Calculated properties

A Ga atom (bonded to 4 O; 2.46 Å from the defect) at interstitial H (charge -1; as a hydroxyl; nearest metals Ga at 2.5 Å, In at 2.7 Å, In at 3.0 Å, Ga at 3.1 Å and Zn at 3.1 Å) in amorphous In-Ga-Zn oxide (In:Ga:Zn = 1:2:1) was studied in HSE06 on r2SCAN geometries (remark: such values missed their lab check; a learned potential made the glass; it may ionize in a larger cell; metals trap two of the electrons, and in HSE06 such forms are almost never as stable as charge +1), where its nuclear quadrupole coupling constant C_Q of ⁷¹Ga equals 14.1 MHz.
A Ga atom (neighbours O at 1.82, 1.83 and 1.86 Å; H at 1.61 Å; nearest metal Ga at 3.02 Å; 1.61 Å from the defect) at an O vacancy holding one H (charge +1; as H on metal; the missing O was bonded to 1 In and 2 Ga; nearest metals Ga at 1.7 Å, In at 2.1 Å, Ga at 2.3 Å, Ga at 3.2 Å and Ga at 3.4 Å) in amorphous oxide of In and Ga in the atomic ratio 1:5 was studied in DFT (r2SCAN) (remark: such values missed their lab check; a learned potential made the glass), where its nuclear quadrupole coupling constant C_Q of ⁷¹Ga equals -17.3 MHz and its quadrupole asymmetry parameter η equals 0.75.
Within LAK on r2SCAN geometries, a Ga atom (bonded to 4 O; 3.22 Å from the defect) at an O vacancy (charge 0; the missing O was bonded to 2 Ga and 1 Zn; nearest metals Ga at 1.6 Å, Zn at 1.7 Å, Ga at 2.8 Å, Zn at 3.0 Å and Ga at 3.2 Å) in amorphous Ga-Zn oxide (Ga:Zn = 1:1) (remark: such values missed their lab check; a learned potential made the glass) is found to have a nuclear quadrupole coupling constant C_Q of ⁷¹Ga of 13.7 MHz.
Within HSE06 on r2SCAN geometries, a Ga atom (bonded to 4 O and 1 H; to 5 O without the defect; 1.87 Å from the defect) at an O vacancy holding one H (charge +1; as H on metal; the missing O was bonded to 1 In and 3 Ga; nearest metals Ga at 1.9 Å, Ga at 1.9 Å, Ga at 2.2 Å, In at 2.3 Å and Ga at 3.4 Å) in amorphous oxide of In and Ga in the atomic ratio 1:2 (remark: such values missed their lab check; a learned potential made the glass) is found to have a nuclear quadrupole coupling constant C_Q of ⁷¹Ga of -17.7 MHz.
Within LAK on r2SCAN geometries, a Ga atom (bonded to 4 O; 3.74 Å from the defect) at an O vacancy (charge 0; the missing O was bonded to 2 In and 2 Zn; nearest metals Zn at 1.4 Å, Zn at 1.5 Å, In at 2.4 Å, In at 2.6 Å and Zn at 3.6 Å) in In-Ga-Zn oxide (amorphous, 3:1:1 metal atomic ratio) (remark: such values missed their lab check; a learned potential made the glass) is found to have a nuclear quadrupole coupling constant C_Q of ⁷¹Ga of 10.9 MHz.
Within DFT (r2SCAN), a Ga atom (bonded to 5 O; 3.58 Å from the defect) at an O vacancy (charge 0; the missing O was bonded to 3 Ga; nearest metals Ga at 1.5 Å, Ga at 1.6 Å, Ga at 2.1 Å, Ga at 3.6 Å and Ga at 3.7 Å) in amorphous oxide of Ga and Zn in the atomic ratio 5:1 (remark: such values missed their lab check; a learned potential made the glass) is found to have a nuclear quadrupole coupling constant C_Q of ⁷¹Ga of -22.0 MHz and a quadrupole asymmetry parameter η of 0.30.
A Ga atom (bonded to 4 O; 3.74 Å from the defect) at an O vacancy (charge 0; the missing O was bonded to 2 Ga and 1 Zn; nearest metals Ga at 1.5 Å, Ga at 1.6 Å, Zn at 2.2 Å, Zn at 3.6 Å and Zn at 3.6 Å) in In-Ga-Zn oxide (amorphous, 1:4:1 metal atomic ratio) was studied in DFT (r2SCAN) (remark: such values missed their lab check; a learned potential made the glass), where its nuclear quadrupole coupling constant C_Q of ⁷¹Ga equals 21.4 MHz and its quadrupole asymmetry parameter η equals 0.22.
Within HSE06 on r2SCAN geometries, a Ga atom (bonded to 4 O; 3.66 Å from the defect) at an O vacancy (charge 0; the missing O was bonded to 2 Ga and 2 Zn; nearest metals Zn at 2.1 Å, Ga at 2.2 Å, Ga at 2.2 Å, Zn at 2.3 Å and Ga at 3.5 Å) in amorphous oxide of Ga and Zn in the atomic ratio 2:1 (remark: such values missed their lab check; a learned potential made the glass) is found to have a nuclear quadrupole coupling constant C_Q of ⁷¹Ga of -15.3 MHz.